{"formula": "rock-salt SrO with 2 Mg for Sr in 16 formula units", "case": "one quasi-random cell, stress-free", "xc": "HSE06 on r2SCAN+rVV10 geometries", "remark": "not checked against measurements", "energy referenced to 0.875 SrO and 0.125 MgO in the rock-salt structure [meV per formula unit]": 178.3}